Calculated properties

Q: What does HSE06 give for Ti2PdAu3 (P4mm)?
A: The lowest optical phonon frequency at Γ (imaginary shown as negative) is 61.75 1/cm.